## In1 Lu1 O1 Y2 (P4/mmm, #123)
DFT (PBEsol) results
bulk modulus B: 90 GPa

## C1 Hf2 N4 (P$\bar{3}$m1, #164), uniaxial strain ε = -1% along [0001]
DFT (r2SCAN) results
cell volume per atom: 12.1 Å^3/atom